Simulation summary

- AlZr6Mg (space group P4/mmm), Mn-on-Mg substitution (MnMg), sublattice concentration 1/4: r2SCAN meta-GGA (remark: doubtful) net magnetic moment of the simulation cell (spin only) 3.789 μ_B
- CoFe7 (space group Fm-3m): DFT (PBEsol) (remark: doubtful) density 9.306 g cm⁻³, mean nearest-neighbour (NN) spacing 2.421 Å, lattice parameter a 6.847 Å, mean Fe–neighbor distance (12 nearest neighbors) 2.421 Å, mean Co–neighbor distance (12 nearest neighbors) 2.421 Å
- Cu2Sn3Pb (space group Pn-3m): DFT (PBEsol) formation energy from the elements 0.06 eV per atom
- V12Al3Ge (space group Pmmm), neutral V-on-Al antisite (site 2 of 2), 32-atom cell: r2SCAN meta-GGA density of states N(E) averaged over approximately E_F ± 0.4 eV 1.207 states/eV per atom
- VNbTa2N4 (space group P-6m2), O-on-N substitution (O_N) (next to 3 Ta and 3 V), sublattice concentration 1/16: r2SCAN meta-GGA lattice parameter a 2.904 Å, lattice parameter c 11.29 Å, average distance from the dopant site to its 6 nearest neighbors 2.196 Å, change in average atomic volume 0.204 %
- In4N3P (space group Pm), C-on-N substitution (CN) (site 2 of 3), sublattice concentration 1/12: r2SCAN meta-GGA (remark: doubtful) net magnetic moment of the simulation cell (spin only) 0.185 μ_B, highest spin magnetic moment among all atomic sites 0.030 μ_B
- IrAsTe (space group P21/c): PET-OMAD-S (machine-learned potential) Voigt–Reuss–Hill shear modulus 72.13 GPa, polycrystalline Young's modulus (Hill) 183.5 GPa, Poisson's ratio (Hill) 0.272, polycrystalline longitudinal sound velocity 4.652 km/s, transverse wave speed c_T in a polycrystalline solid 2.603 km/s, elastic Debye temperature θ_D 315.1 K
- Co5Cr (space group C2/m): PBEsol+SOC (remark: doubtful) net magnetic moment μ 0.65 μ_B/atom
- TaNb2Ge2 (space group P4/mbm): PET-OMAD-S (machine-learned potential) elastic stiffness constant C44 104.2 GPa, Poisson's ratio (Hill) 0.294, polycrystalline longitudinal sound velocity 5.277 km/s, transverse wave speed c_T in a polycrystalline solid 2.851 km/s, elastic Debye temperature θ_D 373.8 K
- Cu4CsSe3 (space group P4/mmm), neutral vacancy on the Cu sublattice (VCu), 32-atom supercell, referenced to the pure elements: DFT (PBEsol) formation energy 0.20 eV
- ZrTaO4 (space group P21/c), (001) surface, 5.3 Å film: DFT-LDA (remark: doubtful) electron work function 4.65 eV
- SrN (space group C2/m), (001) surface, 19.9 Å film: HSE06 hybrid DFT (remark: doubtful: it includes the strain energy of another functional's geometry) surface energy per unit area 0.55 J/m^2